Simulation summary

- IrPtGe<sub>2</sub>Si<sub>2</sub> (space group R-3m, No. 166): r2SCAN mean atomic volume 16.6 Å3/atom
- V<sub>6</sub>MoFe (space group Pm-3, No. 200): MACE-MPA-0 (machine-learned potential) (remark: without LO-TO splitting) highest phonon wavenumber at q = 0 (without LO–TO splitting) 255 cm^-1
- Ni<sub>5</sub>GeSi (space group P4/mmm, No. 123): WC N(E) within ~0.2 eV of E<sub>F</sub> 0.256 states/eV per atom
- HfSTe (space group P2/m): optB88-vdW (remark: doubtful: it includes the strain energy of another functional's geometry) formation energy -1.33 eV atom⁻¹